First-principles data

SiH2I2 adsorbed on β-Si3N4(0001) with 6.0 F and 6.0 NH per nm², coverage 0.67 per nm², intact by r²SCAN+rVV10 -> shortest nonbonded distance from adsorbate I to surface H 3.12 Å, largest change in I-Si bond length on adsorption 0.010 Å, largest change in Si-H bond length on adsorption -0.008 Å